Task: estimate the rev-vdW-DF2 result for one chlorine atom incorporated on the tantalum sublattice of TaSi₂ at 3.3 Å below the silicon-terminated (10-12) face (off-site relaxation of Cl) (remark: this method missed its lab check on pure metals; a host atom moved far off its site; metastable, as a structure with a displaced host atom lies over 1 eV lower).
Answer: substitution energy (Cl taken from gaseous HCl minus ½ H2, Ta returned to solid Ta) 4.93 eV and segregation energy (from the like site 4.2 Å deep, negative if this site is favored) -0.37 eV

Q: What does r2SCAN+rVV10 on rescaled rev-vdW-DF2 geometries give for Zn in place of one Rh atom 5.2 Å below the Rh(110) surface (remark: the same calculation in rev-vdW-DF2 missed its lab check on pure metals)?
A: The substitution energy (Zn taken from solid Zn, Rh returned to solid Rh) is -0.62 eV.

Q: What does r2SCAN+rVV10 on rescaled rev-vdW-DF2 geometries give for Cu(111) with one top-layer Cu atom replaced by F (off-site relaxation of F) (remark: the same calculation in rev-vdW-DF2 missed its lab check on pure metals)?
A: The substitution energy (F taken from gaseous HF minus ½ H2, Cu returned to solid Cu) is 0.21 eV and the segregation energy (from the like site 4.1 Å deep, negative if this site is favored) is -1.64 eV.

Task: estimate the r2SCAN+rVV10 on rescaled rev-vdW-DF2 geometries result for C-doped Pd(111) (one substitutional dopant, site 2.3 Å below the surface) (off-site relaxation of C) (remark: the same calculation in rev-vdW-DF2 missed its lab check on pure metals).
Answer: substitution energy (C taken from gaseous CH4 minus 2 H2, Pd returned to solid Pd) 2.41 eV and segregation energy (from the like site 4.5 Å deep, negative if this site is favored) -0.38 eV

Q: What does RPBE on rescaled rev-vdW-DF2 geometries give for one sulfur atom incorporated on the tantalum sublattice of Al₃Ta at 4.0 Å below the aluminum-terminated (110) face (off-site relaxation of S) (remark: the same calculation in rev-vdW-DF2 missed its lab check on pure metals)?
A: The substitution energy (S taken from gaseous H2S minus H2, Ta returned to solid Ta) is 1.83 eV.

Task: estimate the r2SCAN+rVV10 on rescaled rev-vdW-DF2 geometries result for Ti in place of one Si atom 2.1 Å below the Sc-terminated ScSi(010) surface (axes c < a < b, Ti relaxes off the site) (remark: the same calculation in rev-vdW-DF2 missed its lab check on pure metals; a host atom moved far off its site).
Answer: substitution energy (Ti taken from solid Ti, Si returned to solid Si) 3.05 eV

Q: What does RPBE on rescaled rev-vdW-DF2 geometries give for W-doped Ti(0001) (one substitutional dopant, site 4.5 Å below the surface) (remark: the same calculation in rev-vdW-DF2 missed its lab check on pure metals; magnetic, but relaxed without spin)?
A: The substitution energy (W taken from solid W, Ti returned to solid Ti) is 0.69 eV.

Task: estimate the BEEF-vdW on rescaled rev-vdW-DF2 geometries result for Sb in place of one Al atom in the top plane of the Al/Ir-terminated IrAl(110) surface (remark: the same calculation in rev-vdW-DF2 missed its lab check on pure metals).
Answer: substitution energy (Sb taken from gaseous SbH3 minus 3/2 H2, Al returned to solid Al) -1.11 eV and segregation energy (from the like site 4.4 Å deep, negative if this site is favored) -3.50 eV

Task: estimate the r2SCAN+rVV10 on rescaled rev-vdW-DF2 geometries result for substitutional F at the Ti site 1.1 Å below the Si/Ti-terminated Ti₅Si₃(0001) surface (off-site relaxation of F) (remark: the same calculation in rev-vdW-DF2 missed its lab check on pure metals; the slab may have a lower magnetic state; a whole plane shifted sideways, so it may depend on the slab's size; metastable, as the impurity lies over 1 eV lower away from the site).
Answer: substitution energy (F taken from gaseous HF minus ½ H2, Ti returned to solid Ti) 1.45 eV and segregation energy (from the like site 3.8 Å deep, negative if this site is favored) -2.15 eV

Q: What does RPBE on rescaled rev-vdW-DF2 geometries give for Ru-doped Pt(111) (one substitutional dopant, site 4.6 Å below the surface) (remark: the same calculation in rev-vdW-DF2 missed its lab check on pure metals)?
A: The substitution energy (Ru taken from solid Ru, Pt returned to solid Pt) is 0.01 eV.

Task: estimate the rev-vdW-DF2 result for In in place of one Ti atom 1.3 Å below the Al-terminated γ-TiAl(110) surface (indices of the four-atom cell) (remark: this method missed its lab check on pure metals).
Answer: substitution energy (In taken from gaseous InH3 minus 3/2 H2, Ti returned to solid Ti) -1.83 eV and segregation energy (from the like site 4.2 Å deep, negative if this site is favored) -0.68 eV

Task: estimate the BEEF-vdW on rescaled rev-vdW-DF2 geometries result for a single As-for-Co substitution 1.9 Å under the mixed Co–Si termination of CoSi₂(110) (remark: the same calculation in rev-vdW-DF2 missed its lab check on pure metals; metastable, as a structure with a displaced host atom lies lower).
Answer: substitution energy (As taken from gaseous AsH3 minus 3/2 H2, Co returned to ferromagnetic solid Co) 1.57 eV and segregation energy (from the like site 3.8 Å deep, negative if this site is favored) -0.15 eV

Task: estimate the rev-vdW-DF2 result for O-doped W(110) (one substitutional dopant, site 4.4 Å below the surface) (off-site relaxation of O) (remark: this method missed its lab check on pure metals).
Answer: substitution energy (O taken from gaseous H2O minus H2, W returned to solid W) 3.07 eV

Task: estimate the RPBE on rescaled rev-vdW-DF2 geometries result for one magnesium atom incorporated on the platinum sublattice of PtSi at 4.0 Å below the silicon-terminated (011) face (indices refer to a cell with b < a < c) (remark: the same calculation in rev-vdW-DF2 missed its lab check on pure metals).
Answer: substitution energy (Mg taken from solid Mg, Pt returned to solid Pt) 1.64 eV

Task: estimate the r2SCAN+rVV10 on rescaled rev-vdW-DF2 geometries result for substitutional C on the Si site 0.5 Å below the Si/Ti-terminated C54-TiSi₂(131) surface (indexed with a < b < c) (remark: the same calculation in rev-vdW-DF2 missed its lab check on pure metals; a host atom moved far off its site).
Answer: substitution energy (C taken from gaseous CH4 minus 2 H2, Si returned to solid Si) 2.94 eV and segregation energy (from the like site 4.6 Å deep, negative if this site is favored) -1.31 eV

Task: estimate the PBEsol on r2SCAN geometries result for an Ag atom occupying an Ta site in amorphous Cu₅₀Ta₅₀ (site-averaged) (remark: not checked against measurements; a learned potential made the glass; only 2 sites gave a value).
Answer: substitution energy (against bulk Ag and bulk Ta) 0.83 eV

Q: What does RPBE on rescaled rev-vdW-DF2 geometries give for Ir(211) (stepped surface) with Br on one top-plane Ir site (off-site relaxation of Br) (remark: the same calculation in rev-vdW-DF2 missed its lab check on pure metals)?
A: The substitution energy (Br taken from gaseous HBr minus ½ H2, Ir returned to solid Ir) is -0.91 eV and the segregation energy (from the like site 4.6 Å deep, negative if this site is favored) is -6.30 eV.

Task: estimate the RPBE on rescaled rev-vdW-DF2 geometries result for Ga in place of one Si atom 3.0 Å below the Si-terminated NiSi2(111) surface (remark: the same calculation in rev-vdW-DF2 missed its lab check on pure metals).
Answer: substitution energy (Ga taken from gaseous GaH3 minus 3/2 H2, Si returned to solid Si) -1.35 eV and segregation energy (from the like site 4.6 Å deep, negative if this site is favored) -0.01 eV

Q: What does rev-vdW-DF2 give for substitutional Nb at the Si site 0.3 Å below the Ni/Si-terminated NiSi(111) surface (lattice constants ordered b < a < c, niobium displaced from the site upon relaxation) (remark: this method missed its lab check on pure metals)?
A: The substitution energy (Nb taken from solid Nb, Si returned to solid Si) is 1.08 eV and the segregation energy (from the like site 4.9 Å deep, negative if this site is favored) is -0.59 eV.

Q: What does rev-vdW-DF2 give for As in place of one N atom 2.1 Å below the TiN(100) surface (remark: this method missed its lab check on pure metals)?
A: The substitution energy (As taken from gaseous AsH3 minus 3/2 H2, N returned to gaseous NH3 minus 3/2 H2) is 4.64 eV.

Task: estimate the rev-vdW-DF2 result for a single Mo_Al defect in the first atomic layer of CoAl(110) (Al/Co termination) (remark: this method missed its lab check on pure metals).
Answer: substitution energy (Mo taken from solid Mo, Al returned to solid Al) 1.52 eV and segregation energy (from the like site 4.1 Å deep, negative if this site is favored) -0.16 eV

Task: estimate the rev-vdW-DF2 result for S in place of one Cu atom 3.5 Å below the Al-terminated θ-CuAl2(001) surface (S relaxes off the site) (remark: this method missed its lab check on pure metals; a host atom moved far off its site).
Answer: substitution energy (S taken from gaseous H2S minus H2, Cu returned to solid Cu) 1.12 eV

Q: What does BEEF-vdW on rescaled rev-vdW-DF2 geometries give for Mg-doped Mo(100) (one substitutional dopant, site 1.4 Å below the surface) (remark: the same calculation in rev-vdW-DF2 missed its lab check on pure metals)?
A: The substitution energy (Mg taken from solid Mg, Mo returned to solid Mo) is 1.02 eV.

Q: What does RPBE on rescaled rev-vdW-DF2 geometries give for one arsenic atom incorporated on the niobium sublattice of NbSi₂ at 1.2 Å below the silicon-terminated (10-12) face (off-site relaxation of As) (remark: the same calculation in rev-vdW-DF2 missed its lab check on pure metals; metastable, as a structure with a displaced host atom lies lower)?
A: The substitution energy (As taken from gaseous AsH3 minus 3/2 H2, Nb returned to solid Nb) is 2.00 eV.